When Hf-site Ga near the a-HfO2/a-In3GaZn2O8 interface (interface 2, depth 0.7 Å into a-HfO2, 8 oxygen neighbors) is calculated with TASK (remark: one site in one model; shallow levels aren't counted), the most stable defect charge state with the Fermi energy at the amorphous In3GaZn2O8 valence-band edge is 0.00 e and the stable charge state with the Fermi level at the conduction band minimum of a-In3GaZn2O8 is -1 e.